Computed values

Compound	Symmetry	System	Theory	Result
Ge$_{5}$SiN$_{8}$	F-43m	biaxially strained by -1% in the (001) plane	DFT (PBEsol)	average electron effective mass 0.36 mₑ
GaLuO$_{3}$	P6$_{3}$/mmc	-	DFT (PBE)	average volume per atom 13 Å³ per atom